Simulation summary

Calculations on a La₂FePdO₆(112̄0) slab (R3̄, rhombohedral) (5.6 Å film) with r²SCAN+rVV10 (remark: not the ground state; doubtful: it includes the strain energy of another functional's geometry) yield a surface energy σ of 0.99 J/m2.
Calculations on TaPd₂Cu (I4/mmm, tetragonal) with PBEsol yield a bulk modulus K of 226 GPa.